formula & symmetry & case & functional & remark & result \\
\hline
PtCuSn2 & Pnnm & (010) surface, 7.0 Å film & DFT (LDA) & - & D(E) averaged from about 0.2 eV below to about 0.2 eV above EF 0.514 states/eV per atom \\
α-SnSe & - & nanosheet, 4L & rev-vdW-DF2 & doubtful & hole eff. mass (directional harmonic avg.) 0.273 mₑ \\